DFT results

Calculations on orthorhombic calcium aluminum oxide (Ca2Al2O5) in Ima2, no. 46 with evGW0 yield a computed band-gap energy of 6.70 eV.
With r2SCAN+U, we obtain for AgCr3O8 in C2/m a total magnetic moment per atom of 0.00 Bohr magnetons per atom.
With DFT (r2SCAN), we obtain for monoclinic intermetallic Mg2Ni7 in C2/m, no. 12 a crystallographic density Dx of 6.97 g/cm^3, a decomposition energy (negative if stable) of 53 meV atom⁻¹, a cohesive energy of 4.06 eV atom⁻¹ and a DOS at EF of 0.78 per eV per atom.
Calculations on trigonal magnesium vanadium oxide (Mg4V2O9) in P-3c1, no. 165 with r2SCAN+U yield a shear modulus of elasticity of 74 GPa and a modulus of elasticity of 194 GPa.
With DFT (r2SCAN), we obtain for hexagonal intermetallic Ta6Ga5 in P6_3/mmc, no. 194 a volume of 16.9 Å3/atom.
With r2SCAN+U, we obtain for the (013) surface plane of orthorhombic barium gadolinium nickel oxide (BaGd2NiO5) in Immm, no. 71 a surface energy per unit area of 1.02 J m⁻².
Calculations on the (100) monoclinic Sc2GeTe4 surface in C2/m, no. 12 with DFT (r2SCAN) (remark: may be polar) yield a surface energy per unit area of 0.38 J m⁻².
Calculations on AlB2-type MnB2 with r2SCAN+DMFT at 600 K with a fixed double counting, paramagnetic yield a paramagnetic DMFT band gap of 0.0 eV, a largest equal-time local moment along one axis in DMFT of 2.38 Bohr magnetons and a largest long-time local moment (z component, paramagnetic DMFT) of 1.64 Bohr magnetons. In the lab, it shows a band gap of 0 eV (a metal, no gap).
With r2SCAN+U, we obtain for monoclinic barium cerium manganese oxide (Ba2CeMnO5) in P2_1/c, no. 14 a volume of 17.5 Å3/atom.
Calculations on tetragonal intermetallic Mn2Al in I4/mmm, no. 139 with r2SCAN+DMFT at 600 K with a fixed double counting yield a magnetic-ion share of the DMFT DOS at the gap edge where that share is smaller (0 if gapless or if a wide band sets the gap) of 0.00 %.
Calculations on tetragonal neodymium telluride (NdTe2) in P4/nmm, no. 129 with r2SCAN+rVV10 (remark: 4f moments left out) yield a total magnetic moment per atom of 0.00 Bohr magnetons per atom.
With DFT (r2SCAN), we obtain for monoclinic ZnCu2SiSeS3 in Cm, no. 8 a bulk elastic modulus of 84 GPa.